Simulation summary

BaTaO₃ (Pm-3m, no. 221) by GGA-PBEsol (remark: doubtful) => DOS within ~0.2 eV of EF 0.240 states/eV per atom
Hf2Ti2VN5 (I4/mmm) by GGA-PBEsol => DOS within ~0.2 eV of EF 0.482 states/eV per atom
scandium monotelluride (ScTe) (P6₃/mmc, no. 194), under uniaxial strain of +3% in the [0001] direction by GGA-PBEsol (remark: doubtful: the average over energy may be far from the value at the Fermi level itself, and can even change the other way) => DOS within ~0.2 eV of EF 0.585 states/eV per atom
Hf4Ga3Al (Pmmm) by rSCAN => DOS within ~0.2 eV of EF 0.629 states/eV per atom
MoSiC2 (P63mc), +2% biaxial strain in the (0001) plane by GGA-PBE (remark: doubtful: the average over energy may be far from the value at the Fermi level itself, and can even change the other way) => DOS within ~0.2 eV of EF 0.347 states/eV per atom
RuWCN (P3m1) by PBE+SOC => DOS within ~0.2 eV of EF 0.493 states/eV per atom
TaNbCSi (R3m) by GGA-PBE => DOS within ~0.2 eV of EF 0.669 states/eV per atom, ⟨vF⟩ 4.812 10⁵ m/s
MoCo₉ (P-6m2, no. 187) by revPBE => DOS within ~0.2 eV of EF 0.919 states/eV per atom, spin polarization ratio near the Fermi energy -47.03 %, maximum site-projected spin moment 1.624 μB
simple cubic elemental silicon by GGA-PBE => DOS within ~0.2 eV of EF 0.432 states/eV per atom, ⟨vF⟩ 13.08 10⁵ m/s
gallium monosulfide (GaS) (P6₃/mmc, no. 194), wurtzite starting geometry by MS2 => DOS within ~0.2 eV of EF 0.346 states/eV per atom, ⟨vF⟩ 6.797 10⁵ m/s
ordered Sn₂.₅Ge₀.₅C₂ (R3m, no. 160) by rev-vdW-DF2 => DOS within ~0.2 eV of EF 0.194 states/eV per atom
CoNi₄Cu₅ (P-6m2, no. 187), ε_biax = -2.25% in the (0001) plane by rev-vdW-DF2 (remark: doubtful) => DOS within ~0.2 eV of EF 1.098 states/eV per atom, strain energy 15.11 meV/atom, average in-plane stress (tensile positive) -10.23 GPa
MnFe₃Ni₄ (P2/m, no. 10), ε_biax = +1.5% in the (001) plane by GGA-PBEsol => DOS within ~0.2 eV of EF 0.934 states/eV per atom, spin polarization ratio near the Fermi energy -1.28 %, maximum site-projected spin moment 2.554 μB, average in-plane stress (tensile positive) 5.916 GPa
Sr₂Tl₂NP (Pmmm, no. 47), at 0.5 GPa by GGA-PBE => DOS within ~0.2 eV of EF 0.465 states/eV per atom
Ti2Ni (I4/mcm), on the lattice of Zr2Ni by r²SCAN => DOS within ~0.2 eV of EF 1.842 states/eV per atom
HfTa₂NbSi₄ (Pmm2, no. 25) by rev-vdW-DF2 => DOS within ~0.2 eV of EF 0.467 states/eV per atom